Relaxed structures from a DFT study of the Si vacancy at the Frank partial of vacancy type in Si (Fd-3m)

They can include metastable forms and reference structures, such as a clean host or a free molecule. Learned potentials proposed many of the starting structures, and made any amorphous part.

The defect in the dipole's cell (Si615, charge -1, net moment 1 μB), relaxed in r2SCAN:
615
Lattice="21.269 -20.057 -2.2998 19.0102 20.057 1.6686 0 0 15.3992" pbc="T T T"
Si 34.029 -6.044 -0.575
Si 34.031 -3.648 -0.588
Si 29.582 -3.133 -0.591
Si 36.268 -2.79 -0.605
Si 31.847 -7.036 -0.533
Si 22.986 -13.383 -0.358
Si 23.02 -11.03 -0.364
Si 29.709 -10.59 -0.443
Si 25.249 -10.155 -0.394
Si 25.286 -7.796 -0.396
Si 20.731 -7.298 -0.36
Si 27.477 -6.796 -0.439
Si 20.733 -4.99 -0.358
Si 27.513 -4.42 -0.427
Si 22.932 -4.21 -0.37
Si 18.628 -1.133 -0.371
Si 18.42 -17.281 -0.325
Si 20.696 -16.525 -0.339
Si 20.729 -14.175 -0.335
Si 16.153 -13.34 -0.291
Si 16.181 -10.976 -0.29
Si 18.465 -10.348 -0.326
Si 18.491 -8.029 -0.337
Si 14.018 -6.886 -0.293
Si 14.044 -4.549 -0.331
Si 16.352 -4.169 -0.347
Si 22.753 -1.93 -0.311
Si 24.848 -1.09 -0.269
Si 11.751 -9.73 -0.19
Si 11.729 -7.337 -0.161
Si 24.794 1.18 -0.2
Si 7.36 -6.056 -0.083
Si 7.395 -3.636 -0.041
Si 9.667 -2.887 -0.047
Si 2.819 -0.379 0.047
Si 0.57 0.393 0.029
Si 7.318 0.44 0.132
Si 27.051 1.434 0.064
Si 9.556 -0.348 0.244
Si 30.607 0.343 1.18
Si 32.887 -2.865 1.337
Si 13.196 -1.366 1.27
Si 32.878 -0.432 1.257
Si 39.694 -0.378 1.312
Si 37.442 0.391 1.299
Si 30.701 -6.288 1.396
Si 30.693 -3.843 1.373
Si 15.475 -1.138 1.425
Si 30.542 2.855 1.399
Si 32.826 3.627 1.393
Si 32.883 6.043 1.42
Si 26.363 -13.251 1.538
Si 26.391 -10.874 1.526
Si 28.572 -9.871 1.487
Si 28.607 -7.479 1.483
Si 24.12 -7.13 1.536
Si 24.132 -4.802 1.543
Si 26.319 -3.87 1.516
Si 15.464 1.128 1.52
Si 28.531 7.326 1.498
Si 28.516 9.721 1.526
Si 21.851 -17.286 1.582
Si 24.112 -16.487 1.572
Si 17.3 -14.133 1.621
Si 24.134 -14.123 1.563
Si 19.579 -13.426 1.594
Si 19.615 -11.086 1.592
Si 21.868 -10.313 1.565
Si 15.072 -10.134 1.642
Si 21.897 -7.979 1.56
Si 15.091 -7.778 1.626
Si 17.386 -7.254 1.591
Si 17.426 -4.951 1.579
Si 19.649 -4.222 1.573
Si 12.973 -3.654 1.591
Si 19.646 -1.914 1.566
Si 26.098 -1.584 1.616
Si 21.793 -1.136 1.631
Si 17.577 1.947 1.597
Si 23.914 4.195 1.608
Si 26.195 4.634 1.623
Si 26.233 6.949 1.594
Si 21.783 8.041 1.644
Si 21.797 10.36 1.645
Si 24.078 10.984 1.614
Si 24.093 13.345 1.625
Si 12.789 -10.712 1.715
Si 21.796 1.164 1.69
Si 17.364 4.224 1.671
Si 12.778 4.416 1.736
Si 19.561 5.004 1.659
Si 19.547 7.311 1.668
Si 14.992 7.803 1.711
Si 15.021 10.164 1.718
Si 17.249 11.041 1.686
Si 17.278 13.394 1.688
Si 19.534 14.188 1.665
Si 19.561 16.538 1.675
Si 21.836 17.294 1.665
Si 8.415 -7.002 1.825
Si 10.66 -6.373 1.787
Si 10.669 -3.952 1.835
Si 23.96 1.918 1.787
Si 12.802 6.795 1.754
Si 10.558 10.61 1.778
Si 3.977 -3.549 1.914
Si 6.25 -2.802 1.901
Si 3.99 2.803 1.947
Si 10.694 3.146 1.933
Si 6.227 3.663 1.937
Si 6.236 6.059 1.911
Si 8.415 7.06 1.879
Si 6.198 -0.388 2.031
Si 3.959 0.409 1.984
Si 27.418 0.282 2.151
Si 10.578 0.678 2.227
Si 29.479 -0.527 3.114
Si 12.626 -0.115 3.138
Si 36.269 -2.789 3.239
Si 36.291 -0.395 3.206
Si 34.048 0.394 3.177
Si 31.851 -7.045 3.305
Si 34.03 -6.044 3.271
Si 34.034 -3.649 3.258
Si 29.517 -3.057 3.283
Si 33.996 2.805 3.291
Si 36.271 3.56 3.272
Si 29.709 -10.591 3.405
Si 27.471 -6.782 3.418
Si 27.495 -4.404 3.439
Si 16.474 -1.9 3.369
Si 14.251 1.583 3.439
Si 29.385 3.75 3.366
Si 29.504 6.247 3.398
Si 31.773 6.927 3.357
Si 18.42 -17.28 3.52
Si 20.697 -16.524 3.509
Si 20.73 -14.174 3.512
Si 22.987 -13.381 3.491
Si 16.157 -13.333 3.549
Si 23.022 -11.029 3.484
Si 18.477 -10.332 3.52
Si 25.25 -10.152 3.455
Si 18.512 -8.006 3.51
Si 25.285 -7.792 3.454
Si 20.757 -7.26 3.488
Si 20.783 -4.94 3.489
Si 14.043 -4.552 3.516
Si 16.35 -4.17 3.5
Si 22.994 -4.125 3.48
Si 22.904 -1.815 3.548
Si 18.617 -1.134 3.471
Si 18.599 1.165 3.524
Si 25.547 1.442 3.481
Si 26.99 3.499 3.534
Si 25.167 7.782 3.543
Si 25.167 10.123 3.534
Si 27.443 10.664 3.463
Si 16.19 -10.967 3.556
Si 14.017 -6.888 3.555
Si 25.044 -0.936 3.585
Si 20.75 1.933 3.587
Si 13.98 3.865 3.635
Si 20.664 4.24 3.576
Si 16.168 4.816 3.606
Si 22.879 4.959 3.562
Si 16.16 7.144 3.627
Si 22.883 7.258 3.565
Si 18.386 7.994 3.599
Si 18.402 10.327 3.605
Si 13.878 10.887 3.648
Si 20.655 11.1 3.577
Si 13.902 13.265 3.644
Si 20.681 13.439 3.584
Si 16.131 14.137 3.616
Si 22.958 14.144 3.559
Si 16.149 16.501 3.615
Si 18.408 17.301 3.602
Si 11.75 -9.733 3.654
Si 11.728 -7.34 3.685
Si 11.664 7.493 3.691
Si 11.698 9.885 3.691
Si 7.36 -6.056 3.767
Si 7.395 -3.636 3.808
Si 9.666 -2.888 3.803
Si 9.556 6.326 3.801
Si 2.816 -0.378 3.897
Si 0.565 0.394 3.876
Si 7.365 2.877 3.865
Si 9.547 3.894 3.851
Si 7.317 0.44 3.982
Si 9.555 -0.348 4.093
Si 13.196 -1.368 5.119
Si 32.933 -0.42 5.082
Si 30.644 0.331 5.063
Si 37.439 0.392 5.142
Si 30.708 -6.298 5.223
Si 30.711 -3.859 5.183
Si 32.899 -2.853 5.176
Si 39.691 -0.378 5.161
Si 32.82 3.621 5.222
Si 28.571 -9.871 5.335
Si 28.608 -7.48 5.329
Si 15.475 -1.14 5.273
Si 30.532 2.839 5.258
Si 32.888 6.042 5.262
Si 28.537 7.323 5.338
Si 21.851 -17.285 5.431
Si 24.112 -16.487 5.422
Si 24.134 -14.123 5.412
Si 19.58 -13.423 5.44
Si 26.363 -13.251 5.388
Si 19.617 -11.082 5.439
Si 26.392 -10.874 5.375
Si 21.871 -10.307 5.411
Si 21.902 -7.971 5.409
Si 17.404 -7.235 5.437
Si 24.126 -7.116 5.383
Si 17.44 -4.936 5.422
Si 24.144 -4.783 5.4
Si 19.663 -4.212 5.414
Si 26.313 -3.803 5.377
Si 12.974 -3.656 5.439
Si 19.659 -1.906 5.393
Si 15.465 1.125 5.367
Si 21.927 1.163 5.439
Si 17.578 1.945 5.437
Si 24.144 1.877 5.422
Si 28.515 9.719 5.366
Si 17.3 -14.131 5.466
Si 15.106 -10.096 5.489
Si 15.113 -7.75 5.473
Si 26.205 -1.49 5.532
Si 21.808 -1.134 5.451
Si 17.368 4.223 5.517
Si 23.94 4.16 5.49
Si 26.224 4.559 5.501
Si 19.567 5.003 5.503
Si 26.254 6.892 5.457
Si 19.549 7.31 5.518
Si 21.786 8.039 5.493
Si 21.799 10.358 5.495
Si 17.248 11.042 5.535
Si 24.079 10.984 5.466
Si 24.094 13.345 5.476
Si 17.277 13.395 5.536
Si 19.533 14.189 5.513
Si 19.56 16.539 5.523
Si 21.835 17.295 5.514
Si 12.833 -10.655 5.563
Si 10.66 -6.375 5.635
Si 12.777 4.418 5.585
Si 12.8 6.797 5.602
Si 14.991 7.805 5.56
Si 15.02 10.165 5.566
Si 10.56 10.605 5.621
Si 8.415 -7.005 5.673
Si 10.668 -3.954 5.684
Si 8.414 7.06 5.728
Si 3.976 -3.548 5.763
Si 6.249 -2.801 5.751
Si 27.886 0.166 5.834
Si 3.959 0.409 5.834
Si 3.99 2.803 5.797
Si 10.693 3.146 5.782
Si 6.227 3.663 5.786
Si 6.235 6.058 5.761
Si 6.199 -0.387 5.882
Si 10.576 0.679 6.075
Si 29.726 -0.754 6.962
Si 12.624 -0.116 6.984
Si 34.073 0.39 7.022
Si 31.851 -7.043 7.147
Si 34.032 -6.046 7.119
Si 34.038 -3.652 7.097
Si 29.616 -3.177 7.147
Si 36.274 -2.788 7.088
Si 36.312 -0.394 7.065
Si 33.997 2.805 7.129
Si 36.272 3.561 7.117
Si 16.488 -1.895 7.213
Si 29.602 3.965 7.208
Si 29.615 6.381 7.244
Si 31.857 7.011 7.204
Si 22.987 -13.38 7.339
Si 23.021 -11.027 7.332
Si 29.709 -10.591 7.253
Si 25.25 -10.151 7.303
Si 25.287 -7.791 7.301
Si 20.742 -7.287 7.338
Si 27.472 -6.78 7.263
Si 20.747 -4.979 7.34
Si 27.51 -4.401 7.278
Si 16.359 -4.164 7.346
Si 22.946 -4.196 7.331
Si 18.636 -1.133 7.308
Si 18.658 1.168 7.329
Si 14.248 1.583 7.283
Si 27.444 10.661 7.309
Si 18.421 -17.279 7.368
Si 20.697 -16.524 7.358
Si 20.729 -14.173 7.361
Si 16.174 -13.325 7.403
Si 16.196 -10.961 7.407
Si 18.477 -10.338 7.37
Si 18.502 -8.018 7.36
Si 14.025 -6.879 7.404
Si 14.05 -4.543 7.365
Si 22.814 -1.912 7.382
Si 24.929 -1.087 7.416
Si 20.827 1.931 7.358
Si 27.306 3.648 7.426
Si 20.657 4.232 7.423
Si 22.866 4.942 7.412
Si 22.892 7.245 7.405
Si 25.174 7.767 7.386
Si 18.385 7.994 7.446
Si 25.17 10.113 7.379
Si 20.654 11.101 7.424
Si 20.68 13.44 7.432
Si 22.958 14.146 7.408
Si 11.76 -9.718 7.505
Si 11.735 -7.328 7.535
Si 24.932 1.178 7.496
Si 13.981 3.865 7.481
Si 16.17 4.817 7.452
Si 16.16 7.144 7.475
Si 11.664 7.493 7.54
Si 11.698 9.884 7.538
Si 18.401 10.327 7.453
Si 13.878 10.886 7.497
Si 13.902 13.263 7.491
Si 16.13 14.137 7.465
Si 16.149 16.501 7.461
Si 18.407 17.302 7.451
Si 7.36 -6.056 7.615
Si 7.395 -3.636 7.657
Si 9.667 -2.887 7.652
Si 2.815 -0.377 7.746
Si 0.565 0.394 7.725
Si 27.212 1.34 7.729
Si 7.364 2.877 7.715
Si 9.547 3.894 7.701
Si 9.556 6.325 7.651
Si 7.318 0.44 7.833
Si 9.558 -0.347 7.945
Si 32.983 -0.436 8.937
Si 30.759 0.339 8.859
Si 32.918 -2.874 9.031
Si 13.201 -1.365 8.965
Si 39.701 -0.378 9.016
Si 37.453 0.393 8.998
Si 30.725 -6.336 9.093
Si 30.75 -3.919 9.062
Si 15.481 -1.139 9.115
Si 30.607 2.891 9.092
Si 32.873 3.646 9.08
Si 32.911 6.067 9.114
Si 26.362 -13.252 9.237
Si 26.39 -10.875 9.224
Si 28.571 -9.873 9.184
Si 28.607 -7.483 9.178
Si 24.125 -7.128 9.235
Si 24.132 -4.8 9.248
Si 26.318 -3.843 9.226
Si 19.641 -1.914 9.247
Si 15.486 1.127 9.194
Si 17.605 1.944 9.249
Si 28.552 7.35 9.19
Si 28.522 9.737 9.22
Si 21.848 -17.286 9.283
Si 24.11 -16.487 9.272
Si 17.308 -14.127 9.321
Si 24.132 -14.123 9.262
Si 19.586 -13.423 9.293
Si 19.618 -11.083 9.291
Si 21.872 -10.311 9.263
Si 15.106 -10.096 9.34
Si 21.899 -7.978 9.259
Si 15.11 -7.751 9.324
Si 17.4 -7.239 9.288
Si 17.43 -4.941 9.274
Si 19.649 -4.221 9.266
Si 12.976 -3.652 9.289
Si 21.787 -1.144 9.301
Si 21.752 1.157 9.342
Si 23.948 4.189 9.339
Si 26.25 4.567 9.338
Si 19.56 4.999 9.35
Si 26.264 6.901 9.307
Si 21.787 8.035 9.333
Si 21.799 10.355 9.339
Si 24.08 10.982 9.309
Si 24.094 13.344 9.323
Si 12.833 -10.65 9.414
Si 26.102 -1.548 9.371
Si 23.897 1.917 9.403
Si 17.365 4.218 9.363
Si 12.778 4.416 9.432
Si 19.55 7.307 9.361
Si 14.991 7.803 9.409
Si 15.02 10.164 9.415
Si 17.248 11.042 9.383
Si 17.277 13.395 9.385
Si 19.532 14.189 9.362
Si 19.56 16.54 9.372
Si 21.834 17.296 9.363
Si 8.417 -6.998 9.524
Si 10.662 -6.37 9.486
Si 10.671 -3.95 9.534
Si 12.801 6.795 9.451
Si 10.56 10.606 9.468
Si 3.975 -3.548 9.611
Si 6.249 -2.802 9.601
Si 3.988 2.803 9.647
Si 10.695 3.145 9.631
Si 6.226 3.663 9.636
Si 6.235 6.058 9.61
Si 8.414 7.06 9.577
Si 6.196 -0.388 9.731
Si 3.955 0.409 9.684
Si 27.707 0.153 9.763
Si 10.588 0.678 9.928
Si 29.719 -0.677 10.713
Si 12.644 -0.109 10.834
Si 36.281 -2.791 10.942
Si 36.319 -0.396 10.918
Si 34.086 0.398 10.882
Si 31.864 -7.064 11.012
Si 34.038 -6.052 10.973
Si 34.049 -3.656 10.957
Si 29.596 -3.144 10.963
Si 34.018 2.814 10.991
Si 36.287 3.565 10.974
Si 29.71 -10.595 11.102
Si 27.476 -6.787 11.116
Si 27.509 -4.408 11.131
Si 16.472 -1.899 11.065
Si 14.281 1.584 11.126
Si 29.613 3.967 11.052
Si 29.617 6.388 11.093
Si 31.86 7.017 11.055
Si 18.42 -17.28 11.228
Si 20.697 -16.525 11.213
Si 20.729 -14.174 11.215
Si 22.986 -13.383 11.192
Si 23.021 -11.03 11.185
Si 18.474 -10.342 11.221
Si 25.25 -10.155 11.155
Si 18.497 -8.023 11.211
Si 25.287 -7.795 11.153
Si 20.736 -7.295 11.189
Si 20.735 -4.987 11.19
Si 14.044 -4.547 11.216
Si 16.35 -4.168 11.198
Si 22.935 -4.208 11.18
Si 22.775 -1.926 11.239
Si 18.615 -1.134 11.159
Si 18.567 1.166 11.202
Si 25.172 7.78 11.23
Si 25.17 10.123 11.226
Si 27.446 10.67 11.162
Si 16.172 -13.327 11.254
Si 16.192 -10.964 11.258
Si 14.021 -6.882 11.255
Si 24.885 -1.103 11.287
Si 20.708 1.937 11.251
Si 27.308 3.681 11.276
Si 13.981 3.862 11.33
Si 20.652 4.242 11.271
Si 16.167 4.811 11.299
Si 22.864 4.968 11.257
Si 16.161 7.14 11.323
Si 22.884 7.265 11.257
Si 18.386 7.992 11.293
Si 18.4 10.325 11.301
Si 13.879 10.885 11.347
Si 20.654 11.099 11.27
Si 13.904 13.262 11.34
Si 20.68 13.439 11.28
Si 16.132 14.136 11.315
Si 22.957 14.146 11.255
Si 16.151 16.5 11.311
Si 18.409 17.301 11.302
Si 11.757 -9.719 11.357
Si 11.731 -7.33 11.386
Si 24.854 1.162 11.372
Si 11.665 7.493 11.388
Si 11.698 9.884 11.387
Si 7.361 -6.055 11.467
Si 7.397 -3.636 11.508
Si 9.668 -2.887 11.502
Si 9.549 3.893 11.55
Si 9.557 6.325 11.499
Si 2.815 -0.378 11.6
Si 0.564 0.393 11.582
Si 27.122 1.394 11.629
Si 7.365 2.877 11.564
Si 7.32 0.44 11.68
Si 9.559 -0.348 11.791
Si 30.717 0.354 12.691
Si 13.204 -1.363 12.82
Si 32.953 -0.429 12.776
Si 30.718 -6.319 12.932
Si 30.731 -3.889 12.895
Si 32.908 -2.867 12.876
Si 39.69 -0.378 12.871
Si 37.437 0.392 12.862
Si 30.598 2.898 12.943
Si 32.868 3.646 12.933
Si 28.574 -9.878 13.034
Si 28.613 -7.49 13.026
Si 15.484 -1.139 12.977
Si 32.908 6.067 12.966
Si 28.546 7.348 13.041
Si 21.852 -17.286 13.133
Si 24.112 -16.487 13.122
Si 24.134 -14.124 13.113
Si 19.578 -13.427 13.145
Si 26.363 -13.253 13.088
Si 19.612 -11.088 13.143
Si 26.392 -10.876 13.075
Si 21.868 -10.315 13.114
Si 21.893 -7.982 13.111
Si 17.394 -7.244 13.139
Si 24.12 -7.133 13.085
Si 17.423 -4.946 13.126
Si 24.125 -4.804 13.096
Si 19.641 -4.225 13.118
Si 26.312 -3.849 13.078
Si 12.976 -3.651 13.14
Si 19.618 -1.919 13.099
Si 15.472 1.127 13.071
Si 17.585 1.946 13.145
Si 28.519 9.736 13.07
Si 17.297 -14.134 13.175
Si 15.1 -10.103 13.191
Si 15.105 -7.756 13.175
Si 26.073 -1.557 13.229
Si 21.758 -1.145 13.156
Si 21.695 1.156 13.196
Si 17.358 4.222 13.215
Si 23.932 4.201 13.182
Si 26.233 4.589 13.184
Si 19.551 5.004 13.198
Si 26.253 6.919 13.152
Si 19.545 7.311 13.214
Si 21.78 8.045 13.186
Si 21.796 10.363 13.19
Si 17.249 11.04 13.234
Si 24.076 10.991 13.155
Si 24.093 13.35 13.171
Si 17.276 13.394 13.236
Si 19.533 14.187 13.213
Si 19.559 16.538 13.224
Si 21.834 17.294 13.214
Si 12.827 -10.658 13.266
Si 10.661 -6.373 13.338
Si 23.825 1.932 13.252
Si 12.779 4.416 13.283
Si 12.801 6.797 13.301
Si 14.993 7.802 13.258
Si 15.02 10.163 13.265
Si 10.565 10.592 13.326
Si 8.417 -7.002 13.376
Si 10.671 -3.951 13.385
Si 8.415 7.057 13.426
Si 3.977 -3.549 13.463
Si 6.25 -2.802 13.45
Si 3.961 0.409 13.533
Si 3.989 2.803 13.496
Si 10.695 3.146 13.482
Si 6.227 3.663 13.485
Si 6.235 6.058 13.459
Si 6.201 -0.387 13.58
Si 27.672 0.147 13.627
Si 10.579 0.678 13.775
Si 29.688 -0.671 14.556
Si 12.628 -0.114 14.686
Si 36.279 -0.395 14.776
Si 34.024 0.392 14.751
Si 36.269 3.559 14.829
Si 16.482 -1.899 14.925
Si 33.991 2.807 14.852
Si 29.589 3.959 14.906
Si 29.606 6.379 14.945
Si 31.85 7.008 14.908
Si 14.253 1.584 14.988
Si 27.444 10.663 15.015
Si 18.601 1.167 15.082
Si 27.277 3.712 15.12
Si 20.638 4.243 15.119
Si 22.841 4.974 15.098
Si 22.877 7.27 15.107
Si 25.158 7.798 15.072
Si 18.385 7.994 15.147
Si 25.163 10.134 15.072
Si 20.654 11.1 15.125
Si 20.68 13.439 15.132
Si 22.958 14.144 15.107
Si 20.751 1.939 15.15
Si 13.98 3.866 15.183
Si 16.169 4.815 15.155
Si 16.16 7.143 15.175
Si 11.665 7.492 15.243
Si 11.699 9.883 15.247
Si 18.401 10.327 15.153
Si 13.88 10.884 15.199
Si 13.904 13.262 15.196
Si 16.132 14.136 15.168
Si 16.15 16.5 15.168
Si 18.409 17.3 15.155
Si 7.365 2.878 15.414
Si 9.548 3.894 15.401
Si 9.556 6.326 15.351
